Calculated properties

Calculations on interstitial Hf at the perfect 60° dislocation in Si [Fd-3m] (Burgers vector 1/2⟨110⟩, line along ⟨110⟩, glide plane (111), core structure: glide set, with a 5/7 ring and its core atoms paired along the line, one defect per 15.4 Å of line) with HSE06 on r²SCAN geometries (remark: the same calculation in r2SCAN missed its lab check) yield a defect–dislocation binding energy at EF = EV + 0.23 eV, positive for attraction of 1.36 eV and a defect–dislocation binding energy at EF = EV + 0.73 eV, positive for attraction of 1.50 eV.

Calculations on In substituting for Si at the 90° Si-core basal Shockley partial in carborundum [P6_3mc] (4H polytype, Burgers vector 1/3⟨1-100⟩, line along ⟨11-20⟩, glide plane (0001), core structure: glide set, with the single-period reconstruction, one defect per 12.3 Å of line) with dielectric-dependent r²SCAN hybrid on r²SCAN geometries (remark: the same calculation in r2SCAN missed its lab check in Si; the clean core has a lower form, which was corrected for) yield a defect–dislocation interaction energy at defect charge q = -1, with attraction counted as positive of 1.07 eV.

With r2SCAN meta-GGA, we obtain for Ga-site Be at the Ga core of the 90° Lomer dislocation in gallium monoarsenide [F-43m] (Burgers vector 1/2⟨110⟩, line along ⟨110⟩, glide plane (001), core structure: 5/7 ring, one defect per 16.0 Å of line) (remark: this method missed its lab check in Si; may be much too strong, as the cell's other dislocations add to the shear; only the best place tried, as it's hardly bound or is repelled; the clean dislocation would itself be charged; includes the potential of a charged line, which depends on the cell; the crystal between the cell's cores is strongly sheared) a defect–dislocation interaction energy at defect charge q = -1, with attraction counted as positive of -0.04 eV.

With HSE06 on r²SCAN geometries, we obtain for substitutional O on the N site at a perfect basal ⟨a⟩ screw dislocation in aluminium nitride [P6_3mc] (Burgers vector 1/3⟨11-20⟩, line along ⟨11-20⟩, core structure: shuffle set, in the middle of a six-membered ring, one defect per 12.4 Å of line) (remark: the same calculation in r2SCAN missed its lab check in Si) a defect–dislocation interaction energy at defect charge q = +1, with attraction counted as positive of 0.59 eV and a defect–dislocation interaction energy at defect charge q = -1, with attraction counted as positive of 2.82 eV.

With r2SCAN meta-GGA, we obtain for Cu_In at the P core of the 90° Shockley partial dislocation in indium monophosphide [F-43m] (Burgers vector 1/6⟨112⟩, line along ⟨110⟩, glide plane (111), core structure: glide set, with the double-period reconstruction, one defect per 16.7 Å of line) (remark: this method missed its lab check in Si; includes the potential of a charged line, which depends on the cell) a defect–dislocation interaction energy at defect charge q = -2, with attraction counted as positive of 0.88 eV.

Calculations on Ni on Ga's site at the P core of the perfect 60° dislocation in gallium monophosphide [F-43m] (Burgers vector 1/2⟨110⟩, line along ⟨110⟩, glide plane (111), core structure: glide set, with a 5/7 ring and a single period, one defect per 15.4 Å of line) with r2SCAN meta-GGA (remark: this method missed its lab check in Si; includes the potential of a charged line, which depends on the cell) yield a defect–dislocation binding energy at EF = EV + 0.38 eV, positive for attraction of 1.56 eV and a defect–dislocation binding energy at EF = EV + 1.11 eV, positive for attraction of 0.67 eV.